Calculated properties

formula, case, method, remark, quadrupole coupling C_Q of ⁷¹Ga [MHz], field-gradient asymmetry η
reduced-density amorphous InGaZnO4 (ρ = 5.24 g cm⁻³), "Ga atom (bonded to 4 O at 1.84 to 1.89 Å), defect-free, quenched sample 1", r2SCAN meta-GGA, such values missed their lab check; a learned potential made the glass, 12.5, 0.63